{"compound": "(Y, Ta) co-doped monoclinic HfO₂ (P21/c) with 12.5% Y and 12.5% Ta on the cation sites", "system": "relaxed lattice parameters and positions (zero stress), one Hf₂₄Y₄Ta₄O₆₄ SQS, no configurational averaging", "method": "GGA-PBEsol", "orientationally averaged static dielectric constant, clamped cell": 19.3, "ε_min^S (static, smallest principal value)": 15.6, "intermediate principal static dielectric constant at constant strain": 20.0, "maximum principal value of the clamped static dielectric tensor (constant strain)": 22.2}
{"compound": "regular B-N bond near the interface of h-BN on monolayer WSe2", "system": "1.9 Å into the h-BN from interface 1, total charge 0, reaction: among the atoms of B-N + H2, a step that breaks H-H and forms B-H and N-H", "method": "r2SCAN+rVV10", "remark": "one path at one site in one model; a more direct path may be much lower; may include a change elsewhere in the stack; only H's modes are counted; not checked against measurements", "change in forward barrier height due to zero-point energy, for hydrogen [eV]": 0.014, "ΔE_ZPE‡ (forward, D) [eV]": 0.010, "ZPVE correction to the reverse reaction barrier with H [eV]": -0.155, "ZPVE correction to the reverse reaction barrier with D [eV]": -0.110, "zero-point energy contribution to ΔE of reaction, with hydrogen [eV]": 0.169, "ZPE correction to the reaction energy (D) [eV]": 0.120}
{"compound": "InGaZnO₄ in a low-density amorphous state at 5.53 g/cm³", "system": "In atom (bonded to 5 O; to 6 O without the defect; 2.44 Å from the defect) at an O vacancy holding one H (charge +1; as H on metal; the missing O was bonded to 3 In and 1 Ga; nearest metals Ga at 1.9 Å, In at 2.2 Å, In at 2.4 Å, In at 2.6 Å and Zn at 3.3 Å)", "method": "r²SCAN", "remark": "such values missed their lab check, which had only other elements; a learned potential made the glass; includes a lasting rearrangement of the glass", "indium-115 quadrupolar coupling C_Q [MHz]": -227, "electric-field-gradient (EFG) asymmetry η": 0.49}
{"compound": "Ti-O bond breaking by acid hydrolysis (H₃O⁺, aqueous) in the Ti(OH)₂F-OTi(OH)₃ cluster model of TiO₂", "system": "hydrolysis reaction, 3 additional explicit waters, etchant concentration 1 mol/L", "method": "ωB97M-V/C-PCM//B3LYP-D4", "remark": "this method missed its lab check; includes the metal's uptake of water; the metal may hold too few waters; forms with a further bridge, which can be much lower, were left out", "Gibbs energy change ΔG for forming the prereaction complex from the separated reactants at 25 °C [kJ mol⁻¹]": 4.6, "free energy barrier to Ti–O bond breaking measured from the isolated reactants at 25 °C [kJ mol⁻¹]": 31.6, "free energy of the product complex with respect to the isolated reactants at 25 °C [kJ mol⁻¹]": 31.3}
{"compound": "amorphous oxide with a metal composition of In:Ga:Zn = 2:1:2", "system": "O atom (bonded to 1 In and 2 Ga at 1.78 to 2.15 Å), pristine, quenched model 4", "method": "r2SCAN with semicore states", "remark": "such values missed their lab check; a learned potential made the glass", "¹⁷O NMR quadrupolar coupling parameter C_Q [MHz]": 4.42}
{"compound": "interstitial O solute at the asymmetric 52.2° Σ75 (3 -4 0)/(2 -11 10) boundary in fcc Ir", "system": "site ranked 3 of 132 by stability with a machine-learned interatomic potential (1 = most stable), 0.9 solute atoms/nm²", "method": "r²SCAN", "remark": "not checked against measurements", "segregation energy vs. lowest-energy bulk site in Ir (E_seg < 0: bound) [eV]": -1.77}
{"compound": "Mg₂Ru₅B₄", "space_group": "Pbam", "system": "relaxed using the r2SCAN functional, c the shortest axis and b the longest", "method": "PBEsol + Boltzmann transport with a constant mean free path", "remark": "the same calculation in r2SCAN missed its lab check; a component's sign depends on the scattering that is assumed; so anisotropic that a polycrystal's value can lie far from the mean", "ordinary RH (B ∥ a, B → 0, 295 K) [×10⁻¹⁰ m³/C]": 3.35, "ordinary RH at 295 K (H ∥ b, low-field limit, negative if electron-like) [×10⁻¹⁰ m³/C]": 4.46, "ordinary weak-field Hall coefficient at 295 K with the field along the c axis (negative for electron-like carriers) [×10⁻¹⁰ m³/C]": -2.19, "orientationally averaged weak-field ordinary Hall coefficient at 295 K [×10⁻¹⁰ m³/C]": 1.87}
{"compound": "wurtzite-type AlN containing Hf at 6.25% of cation sites and charge-balancing cation vacancies at 2.08% of cation sites", "system": "relaxed lattice parameters and positions (zero stress), one Al₄₄Hf₃N₄₈ SQS, no configurational averaging", "method": "DFT-LDA", "remark": "the same calculation in r2SCAN+rVV10 missed its lab check", "high-frequency relative permittivity ε∞ perpendicular to c": 4.69, "extraordinary component of the high-frequency dielectric tensor, E ∥ c": 4.93}
{"compound": "bare anatase TiO2(101)", "system": "ordered monolayer of the carboxylic acid C13H10O2 (R-COOH → RCOO* + H*, R = biphenyl-4-yl, H* on a surface anion)", "method": "r2SCAN+rVV10 on rev-vdW-DF2 geometries", "remark": "this kind of calculation missed its lab check; at one density or more, protons moved, so the layer isn't quite the equation's product", "surface coverage that minimizes the energy per molecule (out of 2.58, 3.45 and 5.17) [molecules/nm²]": 2.58}
{"compound": "glassy Ga₂O₃", "system": "H atom (neighbours Ga at 1.60 Å (which has 4 O), Ga at 2.14 Å (5 O), Ga at 2.19 Å (4 O); nearest O at 2.54 and 2.56 Å; H at 2.15 Å) at an O vacancy holding two H (charge 0; as two H on metals; the missing O was bonded to 3 Ga; nearest metals Ga at 1.7 Å, Ga at 1.9 Å, Ga at 2.1 Å, Ga at 2.9 Å and Ga at 3.2 Å)", "method": "HSE06 on r2SCAN geometries", "remark": "such values missed their lab check, which had only other elements; a learned potential made the glass", "C_Q(²H) [MHz]": 0.071, "electric-field-gradient (EFG) asymmetry η": 0.20}
{"compound": "Y₃GaC", "space_group": "Pm-3m", "system": "r2SCAN-relaxed structure", "method": "GGA-PBEsol", "remark": "its Fermi surface is small, so slight doping could change this greatly", "areal ballistic conductance for transport normal to the (001) plane [×10¹⁵ S/m²]": 0.0313, "areal ballistic conductance for transport normal to the (110) plane [×10¹⁵ S/m²]": 0.0293, "areal ballistic conductance for transport normal to the (111) plane [×10¹⁵ S/m²]": 0.0292}
{"compound": "dissociative electron attachment to gas-phase ScHCl₂ yielding ScCl₂⁻ + H", "method": "PBE0-D3(BJ)//ωB97X-D3(BJ)", "remark": "not checked against measurements", "thermochemical threshold Eth(0 K) [eV]": 1.44}